First-principles data

elementary step Co(PF₂)* → Co* + PF₂* on the Al/Co-terminated CoAl(110) slab | RPBE//rev-vdW-DF2 (remark: this method puts whole depositions too far uphill; may include the slab's own magnetism; the program warned about an electronic state) | energy of reaction with all species adsorbed separately -0.60 eV
splitting of Al(CH₃)₃F* into Al(CH₃)₂F* + CH₃* on the mixed aluminum/iridium-terminated IrAl(110) surface | r2SCAN+rVV10//rev-vdW-DF2 (remark: this method puts whole depositions too far uphill) | energy of reaction with all species adsorbed separately -0.45 eV
reaction SiCH3* → CH3* + Si* on Si-terminated hexagonal MoSi2(10-11) | RPBE//rev-vdW-DF2 (remark: not checked against measurements) | energy of reaction with all species adsorbed separately 0.14 eV
reaction Al(MeCp)Cl* → Al(MeCp)* + Cl* on Al/Sc-terminated Al3Sc(111) | r2SCAN+rVV10//rev-vdW-DF2 (remark: this method puts whole depositions too far uphill) | energy of reaction with all species adsorbed separately -0.27 eV
amorphous SiO2 with 4.1 OH per nm², reaction O-[C3H9Si]* + Ru(EtCp)(dmpd) → O-Ru(EtCp)* + [C3H9Si]dmpd (Ru(EtCp)(dmpd) = (2,4-dimethylpentadienyl)(ethylcyclopentadienyl)ruthenium) at a full inhibitor layer of (dimethylamino)trimethylsilane (bound by SiMe3(NMe2) + H* → SiC3H9* + C2H7N; 2.8 per nm²), less one molecule per cell,, 1.45 nm² cell | r2SCAN+rVV10 (remark: not checked against measurements; one patch of a glass that a learned potential made; the slab has a lower form) | reaction energy from the separated reactants to the adsorbed products 1.84 eV
bare (110) face of tungsten, reaction [S]* + Ru(tmm)(CO)3 → [S]Ru(tmm)(CO)2* + CO (Ru(tmm)(CO)3 = tricarbonyl(trimethylenemethane)ruthenium) at a full inhibitor layer of butanethiol (bound by BuSH → C4H9* + S* + ½ H2; 2.7 per nm²), A = 1.48 nm² per cell | rev-vdW-DF2//r2SCAN+rVV10 (remark: not checked against measurements) | reaction energy from the separated reactants to the adsorbed products 0.16 eV | energy of the separated products relative to the separated reactants 0.88 eV
bare (0001) face of ruthenium, reaction Ru(EtCp)2 → C14H17Ru* + H* (by C-H scission; Ru(EtCp)2 = bis(ethylcyclopentadienyl)ruthenium) at a full inhibitor layer of chlorotrimethylsilane (bound by SiMe3Cl → SiC3H8Cl* + ½ H2; 1.9 per nm²), A = 1.57 nm² per cell | r2SCAN+rVV10 (remark: not checked against measurements; other bonds change too; the inhibitors move aside, over an unknown barrier) | reaction energy from the separated reactants to the adsorbed products -1.91 eV
reaction chain-C6* → 2 CCC* on Al-terminated γ-TiAl(110), chain-C6: a chain of bare carbon atoms | RPBE//rev-vdW-DF2 (remark: not checked against measurements) | energy of reaction with all species adsorbed separately -0.50 eV
reaction CH2CHC* → CHCHC* + H* on Si-terminated ZrSi2(021) (axes c < a < b) | rev-vdW-DF2 (remark: not checked against measurements) | energy of reaction with all species adsorbed separately -0.52 eV
the reaction SiH2Cl* → SiH2* + Cl* on Si-terminated TaSi2(10-12) | rev-vdW-DF2 (remark: not checked against measurements) | energy of reaction with all species adsorbed separately -0.43 eV
the reaction (CH3)3CNH2* → CH3C(CH2)(CH3)NH2* + H* on Mo/N-terminated β-Mo2N(001) | RPBE//rev-vdW-DF2 (remark: not checked against measurements) | energy of reaction with all species adsorbed separately 0.09 eV
amorphous InGaZnO4, reaction Zn-O + H2O → Zn-OH + H-O of one molecule with one Zn-O bond, mean over 3 typical bonds | rev-vdW-DF2 on r2SCAN+rVV10 geometries (remark: the same calculation in r2SCAN+rVV10 missed its lab check on reaction energies; a learned potential made the glass; the search is unsure in glasses with a metal; many such bonds gave no path; at some sites the attacked bond doesn't fully break; at some sites it includes a lasting rearrangement of the glass) | ΔE_rxn (vs. free molecule + empty glass, negative = favourable) 0.77 eV
the reaction NH2N* → NH2* + N* on Ir(211) | optB88-vdW//rev-vdW-DF2 (remark: not checked against measurements) | energy of reaction with all species adsorbed separately -1.58 eV
reaction cyclo[CCCHCHCH]* → CCHCHCHC* on Ru/Si-terminated CsCl-type RuSi(110) | RPBE//rev-vdW-DF2 (remark: not checked against measurements) | energy of reaction with all species adsorbed separately 0.28 eV
decomposition of adsorbed CH₃CO to adsorbed CH₃ and adsorbed CO on the Rh(211) surface | RPBE//rev-vdW-DF2 (remark: not checked against measurements) | energy of reaction with all species adsorbed separately -0.55 eV
amorphous sp²-BN, reaction B-N + NH3 → B-NH2 + H-N of one molecule with one B-N bond, single site chosen for a low-energy TS and product: bond length 1.51 Å, B under attack bound to 3 N, departing N bound to 3 B with angles of 105° and 135° to that bond | r2SCAN on r2SCAN+rVV10 geometries (remark: the same calculation in r2SCAN+rVV10 missed its lab check on reaction energies; the glass is a bond-switching model) | ΔE_rxn (vs. free molecule + empty glass, negative = favourable) -2.52 eV
a-WO₃ with 4.1 OH/nm² (W native oxide model), reaction O-H* + MoOF4 → O-MoOF3* + HF, A = 1.46 nm² per cell | rev-vdW-DF2//r2SCAN+rVV10 (remark: not checked against measurements; one patch of a glass that a learned potential made) | reaction energy from the separated reactants to the adsorbed products -0.46 eV | energy of the separated products relative to the separated reactants 0.46 eV | net reaction energy with reactants and products at infinite separation and the surface annealed -0.04 eV | byproduct desorption energy, E_des 0.92 eV
the reaction CH3CH2C(O)CHCHCHCHCH* → CH3CH2C(O)CHCHCCHCH* + H* on Mo(110) | optB88-vdW//rev-vdW-DF2 (remark: not checked against measurements) | energy of reaction with all species adsorbed separately -0.49 eV
amorphous organosilicate dielectric (SiCOH) averaging 0.33 methyl groups per silicon atom (simulated as Si₃₀C₁₀O₅₅H₃₀), reaction Si-CH3 + HF → Si-F + CH4 of one molecule with one Si-CH3 bond, one site picked for a low-lying TS, d(Si–C) = 1.83 Å, attacked Si bound to 3 O + 1 C, leaving C to 3 H + 1 Si, ∠Si–C–X = 109°, 111°, 113° | PBE0-D3(BJ) on r2SCAN+rVV10 geometries (remark: the same calculation in r2SCAN+rVV10 missed its lab check on reaction energies; the glass is a bond-switching model) | reaction energy (relative to the gas-phase molecule and pristine glass, by-product in the gas phase, negative if exothermic) -1.33 eV
the reaction CH3CH(CH3)NCCHN* → CH3C(CH3)NCCHN* + H* on Co/Si-terminated CoSi(100) | RPBE//rev-vdW-DF2 (remark: not checked against measurements) | energy of reaction with all species adsorbed separately 0.68 eV
reaction Co(Cp)* → Co(cyclo[CCHCHCHCH])* + H* on Si-terminated CoSi2(111) | rev-vdW-DF2 (remark: this method puts whole depositions too far uphill) | energy of reaction with all species adsorbed separately 0.49 eV
amorphous Al₂O₃ with 7.2 OH/nm², reaction [C2H5O]* + Mo(PhEt)2 → [C2H5O]Mo(PhEt)* + PhEt (Mo(PhEt)2 = bis(ethylbenzene)molybdenum) at a full inhibitor layer of ethanol (bound by EtOH + OH* → C2H5O* + H2O; 5.4 per nm²), A = 1.11 nm² per cell | rev-vdW-DF2//r2SCAN+rVV10 (remark: not checked against measurements; one patch of a glass that a learned potential made; the separated products may be too high; the slab has a lower form) | energy of the separated products relative to the separated reactants 2.36 eV
splitting of chemisorbed CH₂NH₂ into adsorbed CH₂NH and a hydrogen adatom on Si-terminated C54-type TiSi₂(111) | optB88-vdW//rev-vdW-DF2 (remark: not checked against measurements) | energy of reaction with all species adsorbed separately -0.28 eV
SiH₂I* → SiH₂* + I* on the Si-terminated tetragonal WSi₂(112) surface | RPBE//rev-vdW-DF2 (remark: not checked against measurements) | energy of reaction with all species adsorbed separately -0.45 eV